First-principles data

Formula  Space group  System  Theory  Remark  Result
Al(CH3CH(CH2)CH3)2(acac) adsorbed on Al/Cu-terminated θ-CuAl2(101)  -  acac: acetylacetonate  detailed balance with unit sticking on r2SCAN+rVV10//rev-vdW-DF2  the same calculation in rev-vdW-DF2 missed its lab check on binding energies  log10(k$_{d}$/s⁻¹) for desorption at 200 °C 6.8; log10(k$_{d}$/s⁻¹) for desorption at 300 °C 9.2; log10(k$_{d}$/s⁻¹) for desorption at 400 °C 10.9
the reaction H2* → 2 H* on Al/Ni-terminated NiAl(110) precovered with 7.5 I per nm²  -  0.94 nm² cell  harmonic transition-state theory on rev-vdW-DF2  this method missed its lab check on clean surfaces' barriers; getting through the layer probably has a higher barrier  log10(k$_{f}$/s⁻¹) at 200 °C 4.5; log10(k$_{f}$/s⁻¹) at 300 °C 5.5; log10(k$_{f}$/s⁻¹) at 400 °C 6.1; common logarithm of the rate constant of the back reaction in s⁻¹ per site, at 300 °C and unit coverages 9.4; log10(s$_{r}$) at 300 °C, with s$_{r}$ the reactive sticking coefficient without blocking by the layer -6.4
orthorhombic Sb2Se3  Pnma  Sn on Se's site, on the 4c site with 3 Sb neighbours at a mean 2.87 Å  r2SCAN+rVV10 with HSE06 band edges  a further charge may be stable  q$_{max}$ (stable charge states) 4 e
a-Zr$_{2}$Al$_{2}$O$_{7}$  -  reaction Zr-O + HBr → Zr-Br + H-O of one molecule with one Zr-O bond, after reaction at a representative 2.17 Å Zr–O bond, attacked Zr with 8 O neighbours, leaving O with 1 Al and 2 Zr at 97°, 112° to the bond  r2SCAN+rVV10  a learned potential made the glass; other bonds change too; the molecule splits at another bond first; the attacked bond doesn't fully break  partial charge of the attacked zirconium from Bader analysis 2.66 e; partial charge (Bader) on the leaving O -1.44 e; AIM charge on the bromine atom from the reactant molecule -0.73 e; q$_{Bader}$(transferred H) 0.62 e
low-density amorphous InGaZnO$_{4}$ (4.75 g/cm³)  -  In atom (bonded to 5 O and 1 H; to 6 O without the defect; 1.93 Å from the defect) at an O vacancy holding two H (charge 0; as two H on metals; the missing O was bonded to 1 In and 3 Zn; nearest metals Zn at 1.8 Å, In at 1.9 Å, Zn at 2.0 Å, Zn at 3.2 Å and Zn at 3.2 Å)  r2SCAN  not checked against measurements; a learned potential made the glass; includes a lasting rearrangement of the glass; with the core hole its sign may differ  In 1s BE shift (initial state only) vs. mean In BE of the defect-free film 0.55 eV; initial-state contribution to the In 1s binding energy shift, referenced to the same atom with no defect present 0.27 eV
decomposition of SiH$_{3}$N(CH$_{3}$)$_{2}$* to SiH$_{2}$N(CH$_{3}$)$_{2}$* + H* over silicon-terminated TaSi$_{2}$(10-12) with preadsorbed chlorine (7.9 atoms/nm²)  -  supercell area of 1.53 nm²  optB88-vdW//rev-vdW-DF2  the same calculation in rev-vdW-DF2 missed its lab check on clean surfaces' barriers; the layer has a lower arrangement that the search missed; the surface itself rearranges; the layer rearranges into a higher form than its reference, and a lower one may exist; may include a further rebuilding of the surface  E$_{TS}$(covered) − E$_{TS}$(clean), both relative to the gas phase 0.90 eV
the reaction Si2H6* → SiH3SiH2* + H* on Mo(110) precovered with 7.1 F per nm²  -  1.12 nm² cell  harmonic transition-state theory on rev-vdW-DF2  this method missed its lab check on clean surfaces' barriers; the layer rearranges into a higher form than its reference, and a lower one may exist; an adsorbate has partly split  common logarithm of the rate constant of the back reaction in s⁻¹ per site, at 300 °C and unit coverages 11.3
pristine (101) facet of anatase TiO$_{2}$  -  O atom (bonded to 2 O) of intact adsorbed O3, adsorbed at a surface density of 0.86 × 10¹⁴ per cm²  r2SCAN+rVV10  -  smallest bonded O–O distance 1.23 Å; maximum bond distance r$_{max}$(O–O) 1.29 Å; Δz above the uppermost heavy atom of the adsorbate-free surface 1.5 Å
bare amorphous Al2O3  -  Cl atom (bonded to Ti; Cl-Ti 2.24 Å) of intact adsorbed TiCl4, coverage 0.90 per nm²  r2SCAN on r2SCAN+rVV10 geometries  one small patch, and a learned potential made the glass; at best metastable, as a reacted form is lower  ground-state QTAIM charge of Cl -0.54 e; Bader charge of Cl with the core hole (hole charge included) 0.07 e; number of electrons gained by the adsorbate on core-hole formation from Bader analysis, which overestimates the charge transfer 0.18
regular O atom (as a self-trapping site) near the interface of amorphous HfO2 on amorphous InGaZn4O7  -  3.6 Å into the amorphous HfO2 from interface 2, at a site bonded to 3 Hf, Fermi level at the VBM of amorphous InGaZn4O7  HISS  one site in one model; not converged with the cell's size; not checked against measurements  E$_{form}$ in charge state q = +2, referenced to the as-built neutral configuration -2.84 eV
the reactant complex of the gas-phase ligand exchange Al(CH3)F2 + Al(CH3)3 → Al(CH3)2F + Al(CH3)2F  -  singlet  PW6B95-D3(BJ)//ωB97X-D3(BJ)  not checked against measurements  H − H(separated reactants) at 298 K -92.5 kJ mol⁻¹
monoclinic ZrO$_{2}$  -  $\mathrm{N_{O}}$-$\mathrm{La_{Zr}}$ associate, charge +1, spin 1/2, on the O site with 3 Zr at a mean 2.09 Å, about C1 symmetry, nucleus: La with 6 O at 2.24 to 2.44 Å and 1 N at 2.94 Å, part of the defect, 2.94 Å from the atom with the most spin  HSE06  -  spin density integrated over the atom's Voronoi cell 0.001 electrons